{"formula": "AlN(10-10), with one OH on each top Al and one H on each top N", "case": "recoil ejection of NH from the surface, kick along the outward normal to the group NH as a whole, which has 3 N-Al bonds to the surface and whose N lies 2.25 Å below the highest atom, 0.93 nm² cell at 0 K, one trajectory after a recoil of 10.84 eV", "xc": "r2SCAN molecular dynamics", "magnetisation integrated within the NH group's atomic spheres at t = 4.67 fs [Bohr magnetons]": 0.00, "magnetisation integrated within the NH group's atomic spheres at t = 10.19 fs [Bohr magnetons]": 0.00, "magnetisation integrated within the NH group's atomic spheres at t = 17.66 fs [Bohr magnetons]": 0.38, "magnetisation integrated within the NH group's atomic spheres at t = 28.11 fs [Bohr magnetons]": 0.99, "magnetisation integrated within the NH group's atomic spheres at t = 42.34 fs [Bohr magnetons]": 1.07, "magnetisation integrated within the NH group's atomic spheres at t = 61.73 fs [Bohr magnetons]": 1.16}